DFT results

Co(CO)₃(NO)(ads) on clean Mo(110), coverage 0.89 per nm², intact by r2SCAN+rVV10 → largest change in C-O bond length on adsorption 0.184 Å